According to r2SCAN, half-Heusler ScPdSb (F4̄3m) (+1.5% biaxial strain in the (001) plane, other dimensions held) has a strain energy E_s of 6.866 meV atom⁻¹ and an average of the two in-plane principal stresses (tension taken as positive) of 3.383 GPa.

According to GFN1-xTB (tight binding), GaAl₅SbAs₅ (P3m1) (-1.5% biaxial strain in the (0001) plane) has a strain energy E_s of 4.398 meV atom⁻¹ and an average of the two in-plane principal stresses (tension taken as positive) of -2.151 GPa.

At the PBEsol level, WMoO6 (R3m) (-1% uniaxial strain along [0001]) shows a strain energy E_s of 0.642 meV atom⁻¹ and an applied uniaxial stress (σ > 0 for tension) of -1.477 GPa.

At the PBEsol level, InGa₆P₅As₂ (R3m) (-2.25% uniaxial strain along [11-20], other dimensions held) shows a strain energy E_s of 5.083 meV atom⁻¹ and an applied uniaxial stress (σ > 0 for tension) of -3.429 GPa.

At the PBEsol level, GeSi₃ (P4̄m2) (+1.6% uniaxial strain along [100]) shows a strain energy E_s of 2.436 meV atom⁻¹ and an applied uniaxial stress (σ > 0 for tension) of 2.351 GPa.

At the SevenNet-l3i5 (machine-learned potential) level, Ni₃Sn (P6₃/mmc) (-0.8% biaxial strain in the (10-10) plane) shows a strain energy E_s of 1.107 meV atom⁻¹ and an average of the two in-plane principal stresses (tension taken as positive) of -1.726 GPa.

At the PBEsol level, pyrochlore Lu2Ti2O7 (Fd-3m) (+1% biaxial strain in the (001) plane, other dimensions held) shows a strain energy E_s of 3.359 meV atom⁻¹ and an average of the two in-plane principal stresses (tension taken as positive) of 4.687 GPa.

According to PBEsol, InGa3As4 (Pmm2) (+1% biaxial strain in the (010) plane, other dimensions held) has a strain energy E_s of 2.209 meV atom⁻¹ and an average of the two in-plane principal stresses (tension taken as positive) of 1.393 GPa.

At the LDA level, Si₃Ge₂Sn (I4̄m2) (-3.6% uniaxial strain along [001]) shows a strain energy E_s of 8.291 meV atom⁻¹ and an applied uniaxial stress (σ > 0 for tension) of -3.018 GPa.

According to GFN1-xTB (tight binding), InAl₃As₄ (P4̄3m) (+1.6% uniaxial strain along [001]) has a strain energy E_s of 0.642 meV atom⁻¹ and an applied uniaxial stress (σ > 0 for tension) of 0.584 GPa.

According to LDA, Sb₂Se₂Te (R3̄m) (-3% uniaxial strain along [11-20], other dimensions held) has a strain energy E_s of 7.812 meV atom⁻¹ and an applied uniaxial stress (σ > 0 for tension) of -3.155 GPa.

According to r²SCAN+D3(BJ)-ATM, Ca₂ThS₄ (Cmmm) (-4.5% uniaxial strain along [001], other dimensions held) has a strain energy E_s of 19.52 meV atom⁻¹ and an applied uniaxial stress (σ > 0 for tension) of -5.294 GPa.

At the rigid-ion Morse (force field) level, Ruddlesden-Popper Sr3Fe2O6 (I4/mmm) (+3% shear strain between [001] and [110]) (remark: not the ground state) shows a strain energy E_s of 1.677 meV atom⁻¹ and a σ_shear of 1.294 GPa.

At the MACE-MPA-0 (machine-learned potential) level, GeGa₂O₄ (Ama2) (+1% biaxial strain in the (010) plane) shows a strain energy E_s of 1.116 meV atom⁻¹ and an average of the two in-plane principal stresses (tension taken as positive) of 1.149 GPa.

At the PET-OMat-S (machine-learned potential) level, CrAs₂ (C2/m) (+1.5% uniaxial strain along [001]) shows a strain energy E_s of 2.273 meV atom⁻¹ and an applied uniaxial stress (σ > 0 for tension) of 3.084 GPa.

According to EAM (force field), Pd₃Au (I4/mmm) (-2.25% biaxial strain in the (100) plane, other dimensions held) has a strain energy E_s of 19.58 meV atom⁻¹ and an average of the two in-plane principal stresses (tension taken as positive) of -9.671 GPa.